Calculated properties

substitutional Cl at the O site in low-density amorphous InGaZnO$_{4}$ (ρ = 5.24 g/cm³) by HSE06 (relaxed in HSE06) (remark: a learned potential made the glass; not checked against measurements; some of its traps are shallow in r2SCAN, and may ionise in a larger cell) -> standard deviation over sites of the transition level (+1/-1) 0.22 eV